First-principles data

With HSE06 (relaxed in HSE06), we obtain for interstitial oxygen in amorphous gallium zinc oxide (Ga:Zn = 1:2) (at a site where it rests at charge 0 as a peroxide ion, with O bonded to Zn at 1.97 Å, Ga at 2.21 Å, Zn at 2.24 Å, and O bonded to Zn at 1.93 Å, Zn at 2.00 Å) (remark: a learned potential made the glass; not checked against measurements, and a related check on crystals missed; one site in one model; includes a lasting rearrangement of the glass; a lower form of another sort isn't counted) a charge-state transition level (-/2-) under the CBM of 2.26 eV and a charge-state transition level (-/2-) referenced to the VBM of 0.52 eV.
Calculations on interstitial hydrogen in amorphous indium silicon oxide (In:Si = 14:1) (number of atoms: 152, sample index: 5) with DFT-r2SCAN (remark: a learned potential made the glass; not checked against measurements; the RPA puts such levels lower in energy; the trap may ionise in a larger cell) yield a +1/-1 transition level depth below the conduction band edge, from the global-minimum site of each charge state of -1.14 eV.
With DFT-r2SCAN, we obtain for interstitial H in amorphous In-Si oxide (In:Si = 5:1) (155-atom sample no. 5) (remark: a learned potential made the glass; not checked against measurements; the RPA puts such levels lower in energy) a conduction band minimum minus the (+1/-1) transition level from the lowest formation energy over sites in each charge state (only the hydride included for -1) of -1.29 eV and a +1/-1 transition level depth below the conduction band edge, from the global-minimum site of each charge state of -0.72 eV.
With DD-PBE0, we obtain for an O vacancy in amorphous In-Ga-Zn oxide (In:Ga:Zn = 1:1:4) (156-atom sample no. 4) (remark: a learned potential made the glass; not checked against measurements; corrected for the glass's own relaxation) a +2/0 transition level depth below the conduction band edge, from the global-minimum site of each charge state of 0.43 eV.
With DFT-r2SCAN, we obtain for O_i in amorphous InGaZnO4 with a low mass density of 4.75 g/cm³ (site hosting a peroxide anion at net defect charge 0, cation–O distances 1.92 Å (Zn) and 2.20 Å (In) for one atom, 2.14 and 2.31 Å (both In) for the other) (remark: a learned potential made the glass; not checked against measurements, and a related check on crystals missed; the RPA puts such levels lower in energy; one site in one model; includes a lasting rearrangement of the glass) a charge-state transition level (0/2-) under the CBM of 0.80 eV.
Calculations on interstitial hydrogen in amorphous indium tantalum oxide (In:Ta = 5:1) (mean value over the sites) with DD-PBE0 (remark: a learned potential made the glass; not checked against measurements; single trapped electrons weren't searched, and may be lower in hybrids; some of its traps are shallow in r2SCAN, and may ionise in a larger cell) yield a charge-state transition level (+/-) under the CBM of -0.23 eV and an E_CBM − ε(+1/-1), with any energy-lowering hop made in each charge state of -0.27 eV.
With DFT-r2SCAN, we obtain for interstitial O in amorphous In-Ga-Zn-O with an In:Ga:Zn atomic ratio of 3:1:2 (site hosting a peroxo group at defect charge 0, one O having Zn and In neighbors at 1.93 and 2.44 Å respectively, its partner three In at 2.27, 2.31 and 2.32 Å) (remark: a learned potential made the glass; not checked against measurements, and a related check on crystals missed; a single hole may be bound too weakly; one site in one model; includes a lasting rearrangement of the glass; a lower form of another sort isn't counted; the holes would rather be in the valence band) a charge-state transition level (-/2-) under the CBM of 1.26 eV and a charge-state transition level (-/2-) referenced to the VBM of -0.06 eV.
Calculations on fluorine substituting for oxygen in amorphous indium gallium oxide with In:Ga = 1:5 (in place of an O atom that had three Ga nearest neighbors at 1.84, 1.90 and 1.98 Å) with HISS (remark: a learned potential made the glass; not checked against measurements; one site in one model; one of its charges may have a lower form; in a larger cell the conduction band may take its electrons) yield a charge-state transition level (+/-) under the CBM of -0.72 eV.
Calculations on interstitial Si (Si(i)) in 3R-molybdenum disulfide with DFT-HSE06 (remark: a lower state may be missing; this method missed its lab check) yield a charge-state transition level (2+/0) under the CBM of 0.28 eV.
With DD-PBE0, we obtain for interstitial oxygen in amorphous indium zinc oxide (In:Zn = 1:1) (site whose q = 0 relaxed structure is a peroxide, cation distances 1.96 Å (Zn) and 2.09 Å (Zn) for one O, 2.06 Å (Zn) and 2.13 Å (In) for the other) (remark: a learned potential made the glass; not checked against measurements, and a related check on crystals missed; a single hole may be bound too weakly; one site in one model) a charge-state transition level (0/-) under the CBM of 0.21 eV, a charge-state transition level (-/2-) under the CBM of 1.36 eV, a charge-state transition level (0/-) referenced to the VBM of 2.33 eV and a charge-state transition level (-/2-) referenced to the VBM of 1.17 eV.
With DFT-HSE06, we obtain for Sn incorporated on the W sublattice (Sn(W)) in WO3 (tungsten trioxide) (space group P21/c) (remark: the host's gap is unsure) a charge-state transition level (2-/3-) under the CBM of 0.35 eV.
With DFT-r2SCAN, we obtain for interstitial O in amorphous In-Ga-Zn oxide (In:Ga:Zn = 5:1:3) (at a site where it rests at charge 0 as a peroxide ion, with O bonded to Zn at 1.97 Å, In at 2.35 Å, and O bonded to In at 2.11 Å, In at 2.16 Å) (remark: a learned potential made the glass; not checked against measurements, and a related check on crystals missed; the RPA puts such levels lower in energy; one site in one model) a charge-state transition level (0/2-) under the CBM of 0.59 eV.
Calculations on interstitial Mo (Mo(i)) in trigonal tellurium (space group P3121) with DD-RSH-CAM (remark: an unsure finite-size correction; a lower state may be missing; spin-orbit coupling matters here, and is left out; less sure for a partly filled d or f shell; a charge may not be stable; this method missed its lab check) yield a charge-state transition level (2+/+) under the CBM of 0.26 eV and a charge-state transition level (+/0) under the CBM of 0.11 eV.
With DFT-HSE06, we obtain for interstitial O in amorphous In-Ga-Zn-O with an In:Ga:Zn atomic ratio of 2:1:3 (at a site where it rests at charge 0 as a peroxide ion, with O bonded to Zn at 1.98 Å, Zn at 2.06 Å, Zn at 2.07 Å, and O bonded to Zn at 1.92 Å, In at 2.20 Å) (remark: a learned potential made the glass; not checked against measurements, and a related check on crystals missed; a single hole may be bound too weakly; one site in one model) a charge-state transition level (0/-) under the CBM of 0.41 eV, a charge-state transition level (-/2-) under the CBM of 1.18 eV, a charge-state transition level (0/-) referenced to the VBM of 1.82 eV and a charge-state transition level (-/2-) referenced to the VBM of 1.05 eV.
Calculations on an O vacancy in amorphous Ga-Sn-Zn oxide (Ga:Sn:Zn = 1:2:4) (mean over sites) with HSE06 (relaxed in HSE06) (remark: a learned potential made the glass; not checked against measurements; the RPA puts such levels lower in energy; some of its traps are shallow in r2SCAN, and may ionise in a larger cell) yield a charge-state transition level (2+/0) under the CBM of 0.02 eV, an E_CBM − ε(+2/0), with any energy-lowering hop made in each charge state of 0.01 eV and a +2/0 transition level below the conduction band, with both charges kept at one site of 0.24 eV.
With DFT-HSE06, we obtain for interstitial O in amorphous In-Ga-Zn-O with an In:Ga:Zn atomic ratio of 3:1:1 (at a site where it relaxes in charge state 0 to a peroxide ion, with O–In bonds of 2.26, 2.29 and 2.31 Å on one O and 2.27 and 2.28 Å on the other) (remark: a learned potential made the glass; not checked against measurements, and a related check on crystals missed; the RPA puts such levels lower in energy; one site in one model; includes a lasting rearrangement of the glass) a charge-state transition level (0/2-) under the CBM of 0.22 eV.
Calculations on interstitial hydrogen in amorphous indium tin oxide (In:Sn = 5:1) (number of atoms: 155, sample index: 1) with HISS (remark: a learned potential made the glass; not checked against measurements) yield a conduction band minimum minus the (+1/-1) transition level from the lowest formation energy over sites in each charge state (only the hydride included for -1) of -1.12 eV and a +1/-1 transition level depth below the conduction band edge, from the global-minimum site of each charge state of -0.93 eV.
Calculations on interstitial hydrogen in amorphous indium yttrium oxide (In:Y = 5:1) (mean value over the sites) with HSE06 (relaxed in HSE06) (remark: a learned potential made the glass; not checked against measurements; the RPA puts such levels lower in energy) yield a (+1/-1) transition level below the conduction band minimum (only hydride configurations counted for charge -1) of -0.88 eV.
Calculations on an interstitial O2 molecule in a-InGaZnO of composition In:Ga:Zn = 1:4:1 (void-adjacent site average) with DFT-r2SCAN (remark: a learned potential made the glass; not checked against measurements, and a related check on crystals missed) yield a charge-state transition level (0/2-) under the CBM of 0.56 eV, a charge-state transition level (0/-) under the CBM of 0.58 eV and a charge-state transition level (-/2-) under the CBM of 0.53 eV.
With DD-PBE0, we obtain for interstitial oxygen in amorphous indium zinc oxide (In:Zn = 1:3) (at a site where it relaxes in charge state 0 to a peroxide ion, with O–Zn bonds of 1.98, 2.04 and 2.42 Å on one O and 1.98 and 2.04 Å on the other) (remark: a learned potential made the glass; not checked against measurements, and a related check on crystals missed; a single hole may be bound too weakly; one site in one model; includes a lasting rearrangement of the glass) a charge-state transition level (0/-) under the CBM of 0.32 eV and a charge-state transition level (0/-) referenced to the VBM of 2.46 eV.
With DFT-HSE06, we obtain for missing oxygen atom in amorphous In-Hf-Zn oxide with In, Hf and Zn in the atomic ratio 3:1:2 (site-averaged, N = 3, O-site neighbors: 4 In) (remark: a learned potential made the glass; not checked against measurements; the RPA puts such levels lower in energy; some of its traps are shallow in r2SCAN, and may ionise in a larger cell; leaves out sites that trap nothing; at some sites another trap is over 1 eV lower) an E_CBM − ε(+2/0), with any energy-lowering hop made in each charge state of 0.00 eV and a +2/0 transition level below the conduction band, with both charges kept at one site of 0.39 eV.
Calculations on missing oxygen atom in amorphous In-Nb oxide with an In-to-Nb atomic ratio of 5:1 (mean value over the sites) with HISS (remark: a learned potential made the glass; not checked against measurements; single trapped electrons weren't searched, and may be lower in hybrids; at some sites another trap is over 1 eV lower) yield a +2/0 transition level below the conduction band, with both charges kept at one site of 0.13 eV.
Calculations on fluorine substituting for oxygen in amorphous gallium zinc oxide with Ga:Zn = 5:1 (mean value over the sites) with DFT-HSE06 (remark: a learned potential made the glass; not checked against measurements) yield a charge-state transition level (+/-) under the CBM of -0.06 eV.
With DD-PBE0, we obtain for an O vacancy in amorphous In-Hf oxide (In:Hf = 5:1) (mean over sites) (remark: a learned potential made the glass; not checked against measurements; leaves out sites that trap nothing, so probably too deep for the whole film; some of its traps are shallow in r2SCAN, and may ionise in a larger cell) a charge-state transition level (2+/0) under the CBM of -0.14 eV, an E_CBM − ε(+2/0), with any energy-lowering hop made in each charge state of -0.30 eV and a +2/0 transition level below the conduction band, with both charges kept at one site of 0.25 eV.
With DD-RSH-CAM, we obtain for Ga on Sb's site in orthorhombic Sb2Se3 (space group Pnma) (on the 4c site with 5 Se neighbours at a mean 2.84 Å) (remark: a charge may not be stable; a lower state may be missing) a charge-state transition level (0/2-) under the CBM of 0.13 eV.
With HISS, we obtain for missing oxygen atom in amorphous In-Ga oxide with an In-to-Ga atomic ratio of 1:2 (mean value over the sites) (remark: a learned potential made the glass; not checked against measurements; some of its traps are shallow in r2SCAN, and may ionise in a larger cell) a charge-state transition level (2+/0) under the CBM of 0.32 eV and an E_CBM − ε(+2/0), with any energy-lowering hop made in each charge state of 0.17 eV.
Calculations on C on N's site beside a vacancy of N in free-standing monolayer h-BN with r2SCAN+rVV10 (remark: the conduction band edge is a weakly bound state; such values missed their lab check) yield a charge-state transition level (+/0) under the CBM of 5.09 eV and a charge-state transition level (0/-) under the CBM of 1.01 eV.
Calculations on nitrogen substituting for oxygen in amorphous indium zinc oxide with In:Zn = 5:1 (in place of an O atom that had three In nearest neighbors at 2.04, 2.07 and 2.11 Å) with HISS (remark: a learned potential made the glass; not checked against measurements, and a related check on crystals missed; a single hole may be bound too weakly; one site in one model; includes a lasting rearrangement of the glass) yield a charge-state transition level (0/-) under the CBM of -0.10 eV and a charge-state transition level (0/-) referenced to the VBM of 2.85 eV.
With DD-PBE0, we obtain for interstitial hydrogen in amorphous tin zinc oxide (Sn:Zn = 1:1) (number of atoms: 155, sample index: 5) (remark: a learned potential made the glass; not checked against measurements) a conduction band minimum minus the (+1/-1) transition level from the lowest formation energy over sites in each charge state (only the hydride included for -1) of -0.61 eV and a +1/-1 transition level depth below the conduction band edge, from the global-minimum site of each charge state of -0.32 eV.
Calculations on interstitial H in amorphous In-Sb oxide (In:Sb = 5:1) (mean over sites) with DFT-HSE06 (remark: a learned potential made the glass; not checked against measurements; the RPA puts such levels lower in energy; some of its traps are shallow in r2SCAN, and may ionise in a larger cell) yield a charge-state transition level (+/-) under the CBM of -0.89 eV and an E_CBM − ε(+1/-1), with any energy-lowering hop made in each charge state of -0.94 eV.
Calculations on Cl on O's site in amorphous In-Ga-Zn oxide (In:Ga:Zn = 5:1:6) (at an O site originally bonded to Ga at 1.87 Å, Zn at 2.02 Å, Zn at 2.10 Å, Zn at 2.14 Å) with DD-PBE0 (remark: a learned potential made the glass; not checked against measurements; one site in one model; one of its charges may have a lower form; may include the glass's own relaxation; includes a lasting rearrangement of the glass) yield a charge-state transition level (+/-) under the CBM of -0.75 eV.
Calculations on interstitial oxygen in amorphous In2O3 (at a site where it relaxes in charge state 0 to a peroxide ion, with O–In bonds of 2.17, 2.46 and 2.46 Å on one O and 2.12 and 2.22 Å on the other) with DFT-r2SCAN (remark: a learned potential made the glass; not checked against measurements, and a related check on crystals missed; a single hole may be bound too weakly; one site in one model; may include the glass's own relaxation; includes a lasting rearrangement of the glass) yield a charge-state transition level (0/-) under the CBM of 0.58 eV and a charge-state transition level (0/-) referenced to the VBM of 0.50 eV.